First-principles data

Q: What does PET-MAD-S 1.6 (machine-learned potential) give for Y2ScInN4 (Cm) (remark: without LO-TO splitting)?
A: The highest phonon wavenumber at q = 0 (without LO–TO splitting) is 591 cm⁻¹.

Task: estimate the MACE-MPA-0 (machine-learned potential) result for W2GeSi3 (Imma) (remark: without LO-TO splitting).
Answer: highest phonon wavenumber at q = 0 (without LO–TO splitting) 396 cm⁻¹

Task: estimate the SevenNet-l3i5 (machine-learned potential) result for TiNbRu4Al2 (R-3m) (remark: without LO-TO splitting).
Answer: highest phonon wavenumber at q = 0 (without LO–TO splitting) 288 cm⁻¹

Task: estimate the DFT-PBE result for TaNbP2 (Imm2) (remark: without LO-TO splitting).
Answer: highest phonon wavenumber at q = 0 (without LO–TO splitting) 390 cm⁻¹